formula; symmetry; case; theory; remark; result
tetragonal stannous fluoride(001); -; 8.2 Å film; PBE0@PBE; -; electron affinity 1.5 eV
GeSi; #26; Vac(Si)^0 (next to 2 Ge and 2 Si), 24-atom cell, Ge-rich; MS2; doubtful: it includes the strain energy of another functional's geometry; E_f 3.2 eV
CSSiZn(11-20); #160; 4.9 Å film; GGA-PBEsol; -; surface energy per unit area 1.3 J m⁻²
CN4Si2(010); #11; 4.1 Å film; GGA-PBE; -; VBM depth below vacuum 5.5 eV